{"compound": "platinum palladium nickel silicide (Pt4Pd3NiSi8)", "space_group": "Pm, #6", "system": "under biaxial strain of +3% in the (001) plane", "method": "TPSS", "DOS near EF (about ±0.4 eV) [states/eV per atom]": 0.307}
{"compound": "NbW3O8", "space_group": "C222", "method": "DFT-r2SCAN", "DOS near EF (about ±0.4 eV) [states/eV per atom]": 0.254}